- Co3Ni2Cu3Al8 (space group Pmm2), at 5 GPa: PBEsol a 2.840 angstrom, b lattice parameter 5.716 angstrom, c-axis length 11.46 angstrom, ρ 6.253 g cm⁻³, mean nearest-neighbor separation 2.446 angstrom, shortest Ni–neighbor distance in the first coordination shell 2.433 angstrom
- zinc manganese telluride (ZnMn2Te4) (space group Fd-3m, no. 227), ε_biax = +0.8% in the (110) plane: PBEsol average DOS within approximately ±0.4 eV of the Fermi level 0.441 states/eV per atom, spin polarisation near the Fermi level 53.81 %, maximum site-projected spin moment 3.748 μB